We ran transition-state theory on r2SCAN+rVV10 on a single Ru adatom on the Ta(100) surface (remark: this method missed its lab check on barriers; the prefactor is assumed, and may be tenfold off) and found that its atomic exchange rate per path, adatom with surface atom, at 25 °C is 3.6e-27 s⁻¹, its atomic exchange rate per path, adatom with surface atom, at 100 °C is 2.4e-19 s⁻¹, its atomic exchange rate per path, adatom with surface atom, at 250 °C is 2e-10 s⁻¹ and its atomic exchange rate per path, adatom with surface atom, at 400 °C is 1.8e-05 s⁻¹.

When an isolated Mo adatom on Cu(111) whose top layer contains Mg at a fraction of 1/4 is calculated with transition-state theory on r2SCAN+rVV10 (remark: not checked against measurements; the added element's arrangement is assumed; the prefactor is assumed, and may be tenfold off), the atomic exchange rate per path, adatom with surface atom, at 25 °C is 3.4e-07 s⁻¹, the atomic exchange rate per path, adatom with surface atom, at 100 °C is 0.0022 s⁻¹, the atomic exchange rate per path, adatom with surface atom, at 250 °C is 47 s⁻¹ and the atomic exchange rate per path, adatom with surface atom, at 400 °C is 12000 s⁻¹.

We ran transition-state theory on r2SCAN+rVV10 on a single adatom of W on the Mo(110) substrate capped with one pseudomorphic Ag layer (remark: not checked against measurements; the clean slab's structure differs between functionals; the added element's arrangement is assumed; the prefactor is assumed, and may be tenfold off) and found that its atomic exchange rate per path, adatom with surface atom, at 25 °C is 0.26 s⁻¹, its atomic exchange rate per path, adatom with surface atom, at 100 °C is 97 s⁻¹, its atomic exchange rate per path, adatom with surface atom, at 250 °C is 84000 s⁻¹ and its atomic exchange rate per path, adatom with surface atom, at 400 °C is 3.6e+06 s⁻¹.

We ran transition-state theory on r2SCAN+rVV10 with PBEsol's prefactor on a single Rh adatom on Rh(111) with 25% of the surface-layer atoms replaced by Pb (remark: not checked against measurements; the slab's magnetism may be an artefact; the added element's arrangement is assumed; the prefactor is assumed, and may be tenfold off) and found that its atomic exchange rate per path, adatom with surface atom, at 25 °C is 8.6e-06 s⁻¹, its atomic exchange rate per path, adatom with surface atom, at 100 °C is 0.023 s⁻¹, its atomic exchange rate per path, adatom with surface atom, at 250 °C is 180 s⁻¹ and its atomic exchange rate per path, adatom with surface atom, at 400 °C is 26000 s⁻¹.

We ran transition-state theory on r2SCAN+rVV10 on a single Mo adatom on W(110) with Mg in a quarter of its top layer (remark: not checked against measurements; the added element's arrangement is assumed; the prefactor is assumed, and may be tenfold off) and found that its atomic exchange rate per path, adatom with surface atom, at 25 °C is 1.3e-26 s⁻¹, its atomic exchange rate per path, adatom with surface atom, at 100 °C is 9.5e-19 s⁻¹, its atomic exchange rate per path, adatom with surface atom, at 250 °C is 8.5e-10 s⁻¹ and its atomic exchange rate per path, adatom with surface atom, at 400 °C is 7.9e-05 s⁻¹.

When a single Al adatom on Al(110) is calculated with transition-state theory on r2SCAN+rVV10 (remark: this method missed its lab check on barriers; the prefactor is assumed, and may be tenfold off), the atomic exchange rate per path, adatom with surface atom, at 25 °C is 46 s⁻¹, the atomic exchange rate per path, adatom with surface atom, at 100 °C is 7500 s⁻¹, the atomic exchange rate per path, adatom with surface atom, at 250 °C is 2.5e+06 s⁻¹ and the atomic exchange rate per path, adatom with surface atom, at 400 °C is 6.2e+07 s⁻¹.

We ran transition-state theory on RPBE with r2SCAN+rVV10's prefactor on Cu/Cu(2 ML)/Ir(111) (single adatom, pseudomorphic film) (remark: not checked against measurements; the added element's arrangement is assumed; the prefactor is assumed, and may be tenfold off) and found that its atomic exchange rate per path, adatom with surface atom, at 25 °C is 0.12 s⁻¹, its atomic exchange rate per path, adatom with surface atom, at 100 °C is 55 s⁻¹, its atomic exchange rate per path, adatom with surface atom, at 250 °C is 60000 s⁻¹ and its atomic exchange rate per path, adatom with surface atom, at 400 °C is 2.9e+06 s⁻¹.

We ran transition-state theory on RPBE with PBEsol's prefactor on a single Ir adatom on the Ru(10-10) surface (remark: the same calculation in r2SCAN+rVV10 missed its lab check on barriers; the slab's magnetism may be an artefact; the prefactor is assumed, and may be tenfold off) and found that its atomic exchange rate per path, adatom with surface atom, at 25 °C is 2.1e-16 s⁻¹, its atomic exchange rate per path, adatom with surface atom, at 100 °C is 1.2e-10 s⁻¹, its atomic exchange rate per path, adatom with surface atom, at 250 °C is 0.00043 s⁻¹ and its atomic exchange rate per path, adatom with surface atom, at 400 °C is 1.8 s⁻¹.

We ran transition-state theory on r2SCAN+rVV10 with RPBE's prefactor on an isolated Mo adatom on Co(0001) whose top layer contains Ti at a fraction of 1/4 (remark: not checked against measurements; the added element's arrangement is assumed; the prefactor is assumed, and may be tenfold off) and found that its atomic exchange rate per path, adatom with surface atom, at 25 °C is 1.9e-14 s⁻¹, its atomic exchange rate per path, adatom with surface atom, at 100 °C is 3.9e-09 s⁻¹, its atomic exchange rate per path, adatom with surface atom, at 250 °C is 0.0045 s⁻¹ and its atomic exchange rate per path, adatom with surface atom, at 400 °C is 10 s⁻¹.